First-principles data

According to r2SCAN, a substitutional Zr impurity at the Al site (6-fold site) in intermetallic Cu2Al3 (P-3m1) (1 in 27) has a density of states within about 0.4 eV of the Fermi level of 0.296 states/eV per atom. At the r2SCAN level, In substituting for Cr in beta-Cr2N (P-31m) (1 in 18) shows a density of states within about 0.4 eV of the Fermi level of 0.986 states/eV per atom. According to rSCAN, intermetallic V4TiNbGa4 (P4/m) has a density of states within about 0.4 eV of the Fermi level of 0.692 states/eV per atom. According to PBEsol, a neutral Zn antisite on the Co site in intermetallic ZrCoZn4 (Pmma) (24-atom cell) has a density of states within about 0.4 eV of the Fermi level of 0.479 states/eV per atom. At the HSE06 level, a neutral Pt-site vacancy (site 4 of 5) in intermetallic RuPt12Pd3 (P4/mmm) (32-atom cell) shows a density of states within about 0.4 eV of the Fermi level of 1.017 states/eV per atom. According to BEEF-vdW, Mo2WNi3P3 (Amm2) has a density of states within about 0.4 eV of the Fermi level of 0.664 states/eV per atom and an energy of mixing from WNiP and MoNiP in the P-62m structure of -2.589 meV/atom. At the r2SCAN+SOC level, neutral C in an interstitial position in intermetallic HfZr3 (Pmm2) (32-atom cell) shows a density of states within about 0.4 eV of the Fermi level of 0.872 states/eV per atom. According to HSE12, a substitutional Y impurity at the Ru site in B2 RuTi (Pm-3m) (1 in 16) has a density of states within about 0.4 eV of the Fermi level of 0.288 states/eV per atom. At the PBEsol level, Ga4BiSb3 (gallium bismuth antimonide) (P-43m) shows a density of states within about 0.4 eV of the Fermi level of 0.062 states/eV per atom and an energy of mixing from GaSb and GaBi in the F-43m structure of 5.347 meV/atom. According to HSE06, a substitutional Zr impurity at the Nb site in V3TaNb2C6 (vanadium tantalum niobium carbide) (P-1) (1 in 4) has a density of states within about 0.4 eV of the Fermi level of 0.334 states/eV per atom. At the r2SCAN+D3(BJ)-ATM level, WPO5 (C2/c) (remark: doubtful: it relaxed to a cell whose proportions differ from the given one's by over 8%) shows a density of states within about 0.4 eV of the Fermi level of 0.431 states/eV per atom. According to HISS, a neutral Fe-site vacancy in intermetallic FePt3 (P63/mmc) (24-atom cell) has a density of states within about 0.4 eV of the Fermi level of 0.376 states/eV per atom, a spin polarisation near the Fermi level of -28.65 %, a net spin moment of the cell of 28.01 μB and a largest spin moment on one atom of 3.837 μB.